According to r²SCAN on r²SCAN+rVV10 geometries, an O atom (bonded to C and Hf, and to Si of the surface) of intact adsorbed Hf(OMe)4 on amorphous SiO₂ surface with OH at an areal density of 4.1 nm⁻² (surface coverage 0.69 nm⁻²) (remark: one small patch, and a learned potential made the glass; the surface is metastable, as it has a lower form) has a Bader charge of O (ground state) of -1.32 e, a Bader charge of O (with the core hole, counting its charge) of -0.77 e and an adsorbate's gain of Bader electrons with the core hole (which overstates the charge transfer) of 0.14.